Crystal & System & Functional & Remark & Result \\
\hline
RhH(CO)3(ads) → Rh(CO)3(ads) + H(ads) on the Rh(111) surface & - & rev-vdW-DF2 & - & dTS(Rh-H), breaking bond 2.30 Å; modulus of the imaginary harmonic frequency of the transition structure on a rigid slab 412 cm^-1; net QTAIM charge on the adsorbate in the transition state -0.66 e; zero-point energy correction to the forward activation energy -0.08 eV \\
the gas-phase reaction GaMe2Et → GaHMe2 + C2H4 & - & ωB97M(2)//PBE0-D3(BJ) & not checked against measurements & reaction enthalpy at 298 K 112.8 kJ mol⁻¹ \\
aqueous cleavage of the Si-Cl bond of Si(OSiH3)3-Cl (a cluster model of SiO2 with leftover Cl) by water (helped by HF) & microsolvated by 3 extra waters, 1 mol/L etchant, direct reaction without forming an adduct, not the most favorable path found & PBE0-D3(BJ)/SMD//B3LYP-D4 & this method missed its lab check & activation free energy at 25 °C (largest rise from the reactants or any earlier minimum) 65.7 kJ mol⁻¹ \\
H-passivated Si(001)-(2×1) with +3.0% biaxial in-plane strain & reaction GeH4(g) + H* → GeH3* + H2(g) (exchange with a surface group; the two bonds swap partners) at a surface Si atom, surface cell area 2.51 nm² & transition-state theory on HSE06-D3(BJ)//r2SCAN+rVV10 & not checked against measurements; a lower path may exist & log10 of the reaction rate per free site in s⁻¹ from the gas at 1 Torr and 400 °C -13.1; log10 of the reaction rate per free site in s⁻¹ from the gas at 1 Torr and 600 °C -9.1; log10 of the reaction rate per free site in s⁻¹ from the gas at 1 Torr and 800 °C -6.6; log10 of the reaction rate per free site in s⁻¹ from the gas at 1 Torr and 1000 °C -4.8; log10 of the rate constant in s⁻¹ from the adsorbed state at 400 °C -6.1; log10 of the rate constant in s⁻¹ from the adsorbed state at 600 °C -1.8 \\
the gas-phase dissociation SbH → Sb + H & - & CCSD(T)//ωB97X-D3(BJ) & not checked against measurements & bond dissociation energy at 0 K 2.41 eV \\
amorphous HfO2 between W(110) electrodes & Hf atom (bonded to 7 O at 2.05 to 2.33 Å; 5.5 Å into the amorphous HfO2 from the electrode's outer plane) in a stack & r²SCAN & one small model of the interface; the stack has a lower, rebuilt form & net atomic charge of Hf from Bader analysis of the ground state 2.69 e \\
6-atom In cluster on Ru(0001), with a full layer of H in fcc hollows & lowest-energy structure found, unreacted with the surface & GGA-PBEsol & the same calculation in r2SCAN+rVV10 missed its lab check; a larger cell may hold a lower, longer shape & energy gain per atom on clustering of isolated adatoms (positive if clustering is favorable) 0.07 eV; energy to remove one atom from the cluster as an isolated adatom -0.09 eV; per-atom atomisation energy of the adsorbed cluster into gas-phase atoms, leaving the clean slab 2.63 eV; energy cost of dividing into two surface-bound clusters with 4 and 2 atoms 0.02 eV; energy cost of dividing into two surface-bound clusters with 3 and 3 atoms -0.05 eV \\
reaction TiCpCl2* → TiCpCl* + Cl* on Al-terminated Al3Ti(110) & - & harmonic transition-state theory on r2SCAN+rVV10//rev-vdW-DF2 & the same calculation in rev-vdW-DF2 missed its lab check on barriers; may include the slab's own magnetism & decadic logarithm of the forward rate coefficient in s⁻¹ at 200 °C 9.6; decadic logarithm of the forward rate coefficient in s⁻¹ at 300 °C 10.2; decadic logarithm of the forward rate coefficient in s⁻¹ at 400 °C 10.6; log10 of the reverse rate constant in s⁻¹ at 300 °C, per site at unit coverages 12.8 \\
polar orthorhombic (Pca21) ZrO2 with Sc on 6.25% of the cation sites and Nb on 6.25% of the cation sites & stress-free, one quasi-random Zr28Sc2Nb2O64 cell & LDA & not checked against measurements & ⟨ε∞⟩ 5.59 \\
amorphous InGaZnO_x (In/Ga/Zn molar ratio 1/1/4) & In atom (with a share of the trapped electrons; neighbours O at 2.10, 2.20, 2.30 and 2.40 Å; nearest metal Zn at 2.68 Å; 4.08 Å from the defect) at interstitial H (charge -1; as a hydroxyl; nearest metals Ga at 2.4 Å, Zn at 2.5 Å, Zn at 2.6 Å, Ga at 2.8 Å and Ga at 3.0 Å) & r²SCAN & not checked against measurements; a learned potential made the glass; it may ionize in a larger cell; metals trap two of the electrons, and in HSE06 such forms are almost never as stable as charge +1; without the cell's charged background, about 0.2 eV higher per unit of positive charge; with the core hole its sign may differ & In 1s binding energy shift without final-state effects, relative to the In average in the defect-free film -0.07 eV; In 1s binding energy shift without final-state effects, relative to the same atom in the absence of the defect -0.06 eV \\
the reaction CH3CH2CH2CH* → CH3CH2CH2C* + H* on Si-terminated HfSi(210) (axes b < c < a) & - & harmonic transition-state theory on optB88-vdW//rev-vdW-DF2 & the same calculation in rev-vdW-DF2 missed its lab check on barriers & decadic logarithm of the forward rate coefficient in s⁻¹ at 200 °C 2.8; decadic logarithm of the forward rate coefficient in s⁻¹ at 300 °C 4.6; decadic logarithm of the forward rate coefficient in s⁻¹ at 400 °C 6.0; log10 of the reverse rate constant in s⁻¹ at 300 °C, per site at unit coverages 6.8 \\
reaction 2 CoCp2(g) + 5 Al(CH3)3(g) + 35/2 H2(g) → Co2Al5(s) + 10 C2H4(g) + 15 CH4(g) & - & ωB97M-V with measured sublimation enthalpies and rev-vdW-DF2's formation energy of the solid & this method missed its lab check & ΔH_298K for the reaction -13.26 eV \\